Task: estimate the DFT (r2SCAN) result for vacancy-ordered double perovskite Cs2ZrBr6 in Fm-3m.
Answer: lowest Γ-point phonon frequency excluding acoustic modes (imaginary reported as negative) 30.12 cm^-1, average ε_∞ 3.220, isotropically averaged refractive index n(λ → ∞) 1.794 and optical birefringence (extraordinary minus ordinary) 0.000

Task: estimate the MACE-MPA-0+D3(BJ) (machine-learned potential) result for beta-copper(I) tetraiodomercurate(II) (uniaxially strained by -3% along [001]).
Answer: lowest Γ-point phonon frequency excluding acoustic modes (imaginary reported as negative) 32.64 cm^-1

Task: estimate the N12 result for tetragonal yttrium dicarbide (uniaxially strained by -1% along [110]).
Answer: lowest Γ-point phonon frequency excluding acoustic modes (imaginary reported as negative) 329.1 cm^-1

Task: estimate the PET-MAD-S 1.6+D3(BJ) (machine-learned potential) result for ruthenium tetroxide in I-42m.
Answer: lowest Γ-point phonon frequency excluding acoustic modes (imaginary reported as negative) 84.78 cm^-1

Q: What does PET-OMAD-S (machine-learned potential) give for Sn4STe3 in R-3m (+2% uniaxial strain along [11-20], other dimensions held)?
A: The lowest Γ-point phonon frequency excluding acoustic modes (imaginary reported as negative) is -37.42 cm^-1.

Task: estimate the SevenNet-0 (machine-learned potential) result for YPt6B2 in P6/mmm.
Answer: lowest Γ-point phonon frequency excluding acoustic modes (imaginary reported as negative) 52.57 cm^-1

Q: What does rVV10 give for P4O2S2TeSe in Cm?
A: The lowest Γ-point phonon frequency excluding acoustic modes (imaginary reported as negative) is -410.3 cm^-1.

Task: estimate the optB88-vdW result for SrLiSb in P-6m2 (in the SrLiBi lattice).
Answer: lowest Γ-point phonon frequency excluding acoustic modes (imaginary reported as negative) 71.34 cm^-1

Task: estimate the DFT-PBEsol result for Mg6NbV2Pb3 in C2/m.
Answer: lowest Γ-point phonon frequency excluding acoustic modes (imaginary reported as negative) 60.92 cm^-1

Task: estimate the DFT-PBEsol result for TiWRuAl3 in Amm2.
Answer: lowest Γ-point phonon frequency excluding acoustic modes (imaginary reported as negative) 111.7 cm^-1

Task: estimate the SOGGA result for SnPtGe in F-43m.
Answer: lowest Γ-point phonon frequency excluding acoustic modes (imaginary reported as negative) 143.6 cm^-1

Q: What does DFT-PBEsol give for SrNbNO2 in P4mm?
A: The lowest Γ-point phonon frequency excluding acoustic modes (imaginary reported as negative) is 129.1 cm^-1.

Task: estimate the optPBE-vdW result for AgIn2PSe2 in I-4m2 (-0.5% (001) biaxial strain).
Answer: lowest Γ-point phonon frequency excluding acoustic modes (imaginary reported as negative) 25.63 cm^-1

Q: What does DFT-PBEsol give for Si in Ia-3 (+1.5% uniaxial strain along [001]) (remark: doubtful: differences from other cells or methods may come from unequal k-meshes, smearings or other settings)?
A: The lowest Γ-point phonon frequency excluding acoustic modes (imaginary reported as negative) is 149.7 cm^-1.

Task: estimate the MACE-MPA-0+D3(BJ) (machine-learned potential) result for TiZrSnS6 in Cm (-1.6% (001) biaxial strain).
Answer: lowest Γ-point phonon frequency excluding acoustic modes (imaginary reported as negative) 53.81 cm^-1

Task: estimate the r2SCAN+D3(BJ) result for monochlorosilane in Cmc2_1 (at p = 4 GPa).
Answer: lowest Γ-point phonon frequency excluding acoustic modes (imaginary reported as negative) 72.17 cm^-1

Q: What does r2SCAN+D3(BJ)-ATM give for KRhSe2 in P-3m1?
A: The lowest Γ-point phonon frequency excluding acoustic modes (imaginary reported as negative) is 104.4 cm^-1, the average ε_∞ is 9.976 and the isotropically averaged refractive index n(λ → ∞) is 3.159.

Task: estimate the DFT-PBEsol result for YN in P63/mmc (+1.5% shear strain between [1-100] and [11-20]).
Answer: lowest Γ-point phonon frequency excluding acoustic modes (imaginary reported as negative) 122.0 cm^-1

Q: What does DFT (r2SCAN) give for GaSc4N5 in I4/m?
A: The lowest Γ-point phonon frequency excluding acoustic modes (imaginary reported as negative) is 85.59 cm^-1.

Q: What does DFT (r2SCAN) give for Ag2Zn2TeO6 in C2/m (at p = 16 GPa)?
A: The lowest Γ-point phonon frequency excluding acoustic modes (imaginary reported as negative) is 35.59 cm^-1.

Q: What does DFT (r2SCAN) give for MgHgZnSe3 in P3m1 ((11-20) biaxial strain, ε_∥ = -3%, ε_⊥ = 0)?
A: The lowest Γ-point phonon frequency excluding acoustic modes (imaginary reported as negative) is 21.04 cm^-1.

Task: estimate the DFT (r2SCAN) result for cadmium metaborate in Cccm (under uniaxial strain of +1.6% in the [100] direction, other dimensions fixed).
Answer: lowest Γ-point phonon frequency excluding acoustic modes (imaginary reported as negative) 45.77 cm^-1, average ε_∞ 3.262 and isotropically averaged refractive index n(λ → ∞) 1.806

Task: estimate the hybrid DFT (HSE06) result for Ti2As in P4/nmm.
Answer: lowest Γ-point phonon frequency excluding acoustic modes (imaginary reported as negative) -65.17 cm^-1

Q: What does SG4 give for BaSrTe2 in R-3m (under uniaxial strain of +3% in the [11-20] direction, other dimensions fixed)?
A: The lowest Γ-point phonon frequency excluding acoustic modes (imaginary reported as negative) is 73.56 cm^-1, the average ε_∞ is 6.274 and the isotropically averaged refractive index n(λ → ∞) is 2.505.